Simulation summary

At the rev-vdW-DF2 level, decomposition of adsorbed CH3N(CH)NH2 to adsorbed CH3NCH and adsorbed NH2 on the W(110) surface (remark: not checked against measurements) shows a reaction energy with each species adsorbed separately of -2.43 eV.
According to DFT (r2SCAN), the Ti-P complex formed by replacing two Mo atoms with one Ti and one P in molybdenum (Mo) (#229) (108 atoms in the defect-free supercell) has a Ti–P separation in the most stable configuration found of 3.03 angstrom.
At the transition-state theory with Eckart tunneling on PW6B95-D3(BJ)//ωB97X-D3(BJ) level, the gas-phase protolysis InH2Cl + H2 → InH3 + HCl (remark: the same calculation in ωB97M-V missed its lab check on rates) shows a log₁₀ of the rate coefficient in cm³ molecule⁻¹ s⁻¹ at 100 °C in the high-pressure limit of -28.8, a log₁₀ of the rate coefficient in cm³ molecule⁻¹ s⁻¹ at 200 °C in the high-pressure limit of -25.2, a log₁₀ of the rate coefficient in cm³ molecule⁻¹ s⁻¹ at 300 °C in the high-pressure limit of -22.8 and a log₁₀ of the rate coefficient in cm³ molecule⁻¹ s⁻¹ at 400 °C in the high-pressure limit of -21.1.
According to DD-r2SCAN, the vacancy-H pair (Va_O–H_i) in ordered Hf0.5Zr0.5O2 (#7) (O position, neighbour shell 2 Hf + 1 Zr averaging 2.11 Å, spin moment 1 μB at q = +2, 0 μB at q = +1, metastable at q = +2) (remark: one charge is never the lowest (negative U); the pair isn't bound at some charges) has a ΔQ in the one-dimensional configuration coordinate diagram (+2/+1) of 3.29 amu^½ Å and a ΔR_max between charge states +2 and +1 of 0.17 angstrom.
According to r2SCAN on r2SCAN+rVV10 geometries, a surface Ti atom (bonded to 6 O; 1.4 Å below the adsorbate-free surface's top heavy atom) beside reacted XeF2 (split into Xe (with no bond to the surface) and 2 × F (on Ti)) on hydroxylated anatase TiO2(001) at a terminal OH coverage of 4.7 nm⁻² (surface coverage 0.78 nm⁻²) (remark: the real surface's full reconstruction is left out; other products may be lower) has a Bader effective charge of titanium in the ground state of 2.27 e and a Bader charge of Ti with the core hole (hole charge included) of 2.06 e.
At the LAK on r2SCAN geometries level, an H atom (of a hydroxyl; nearest O at 0.974 and 1.96 Å; its O has Ga at 1.83 Å (which has 4 O), In at 2.19 Å (6 O)) at interstitial H (charge -1; as a hydroxyl; nearest metals Ga at 2.5 Å, In at 2.7 Å, Ga at 2.8 Å, Ga at 3.0 Å and In at 3.1 Å) in amorphous indium gallium oxide with an atomic In:Ga ratio of 1:2 (remark: such values missed their lab check, which had only other elements; a learned potential made the glass; metals trap two of the electrons, and in HSE06 such forms are almost never as stable as charge +1) shows a ²H quadrupolar coupling constant (C_Q) of 0.261 MHz and an EFG tensor asymmetry of 0.09.
According to RPBE//rev-vdW-DF2, the reaction Al(dmap)I2* → AlI2* + dmap* on Al-terminated Ni2Al3(10-11) (dmap: 1-dimethylamino-2-propoxide) (remark: this method puts whole depositions too far uphill) has a reaction energy with each species adsorbed separately of -0.66 eV.
According to rev-vdW-DF2//r2SCAN+rVV10, the removal of one surface atom as Si(g) on pristine p(2×2)-reconstructed Si0.5Ge0.5(100) slab with tilted dimers after O adsorption at 13.1 per nm² (in-plane supercell area: 1.23 nm2) (remark: not checked against measurements; a rebuilt layer, which a real surface needn't reach; an upper bound; one random arrangement of the alloy) has a lowest removal energy found among the sites, with any ligands supplied by the surface of 6.28 eV.